{"compound": "lutetium gallium aluminum phosphide LuGa₂Al₄P₇", "space_group": "Imm2", "method": "PBEsol", "hole effective mass (harmonic mean over directions) [mₑ]": 0.492}
{"compound": "strontium zirconium lead oxide Sr₂ZrPbO₆", "space_group": "I4/m", "method": "r2SCAN", "remark": "doubtful", "hole effective mass (harmonic mean over directions) [mₑ]": 1.388}
{"compound": "KMnCl3", "space_group": "Pm-3m", "system": "-1% biaxial strain in the (111) plane", "method": "r2SCAN", "remark": "doubtful", "hole effective mass (harmonic mean over directions) [mₑ]": 1.249}
{"compound": "B₇N₄P₃", "space_group": "I4̄m2", "method": "r2SCAN", "remark": "doubtful", "hole effective mass (harmonic mean over directions) [mₑ]": 0.344}
{"compound": "tetragonal SrHfO₃", "system": "+1.5% uniaxial strain along [110]", "method": "PBEsol", "remark": "doubtful: two programs disagree under PBEsol", "hole effective mass (harmonic mean over directions) [mₑ]": 2.350}
{"compound": "nickel lead chloride NiPbCl₆", "space_group": "R3̄", "method": "PBEsol", "remark": "doubtful: the gap is so narrow that the bands may be inverted", "hole effective mass (harmonic mean over directions) [mₑ]": 1.187}
{"compound": "alpha-MoTe₂", "method": "r2SCAN+rVV10", "hole effective mass (harmonic mean over directions) [mₑ]": 1.357}
{"compound": "AuYO2", "space_group": "C2/m", "system": "on the lattice of AuBiO2", "method": "r2SCAN", "remark": "doubtful", "hole effective mass (harmonic mean over directions) [mₑ]": 0.678}
{"compound": "cadmium titanium nitride CdTiN₂", "space_group": "Pna2₁", "method": "SG4", "hole effective mass (harmonic mean over directions) [mₑ]": 1.159}
{"compound": "RuN₃O₃Cl", "space_group": "P6₃mc", "method": "LDA", "hole effective mass (harmonic mean over directions) [mₑ]": 2.179}
{"compound": "calcium manganese niobium oxide CaMn₂NbO₆", "space_group": "P1", "method": "PBEsol", "hole effective mass (harmonic mean over directions) [mₑ]": 1.902, "G_VRH [GPa]": 52.69, "Young's modulus (Voigt–Reuss–Hill average) [GPa]": 139.3, "max. atomic spin moment ms [μB]": 3.929, "Poisson's ratio (Voigt–Reuss–Hill average)": 0.322, "longitudinal sound velocity vl (polycrystalline) [km s⁻¹]": 6.405}
{"compound": "Mg4CdBeS6", "space_group": "P2/m", "method": "PBEsol", "hole effective mass (harmonic mean over directions) [mₑ]": 0.800, "G_VRH [GPa]": 29.75, "Young's modulus (Voigt–Reuss–Hill average) [GPa]": 79.53, "Poisson's ratio (Voigt–Reuss–Hill average)": 0.337, "longitudinal sound velocity vl (polycrystalline) [km s⁻¹]": 6.003}
{"compound": "C₂₆H₃₄N₄", "space_group": "P1̄", "system": "at 3 GPa", "method": "SCC-DFTB+LJ (tight binding)", "remark": "doubtful", "hole effective mass (harmonic mean over directions) [mₑ]": 4.064}
{"compound": "Ga₂B₄N₃As₃", "space_group": "Amm2", "method": "LDA", "hole effective mass (harmonic mean over directions) [mₑ]": 0.392}
{"compound": "BaGe3O4", "space_group": "P-62c", "system": "on the lattice of BaSn3O4", "method": "r2SCAN", "hole effective mass (harmonic mean over directions) [mₑ]": 1.096, "G_VRH [GPa]": 15.52, "Young's modulus (Voigt–Reuss–Hill average) [GPa]": 35.10, "single-crystal elastic constant C11 [GPa]": 18.53, "single-crystal elastic constant C12 [GPa]": 10.30}
{"compound": "GeAs4S7", "space_group": "P-3m1", "method": "LDA", "remark": "doubtful", "hole effective mass (harmonic mean over directions) [mₑ]": 0.624}